Calculated properties

formula	space group	method	electron effective mass [electron masses]
rhombohedral I8Li6Ti	R-3m, #166	r²SCAN+U+rVV10	18.00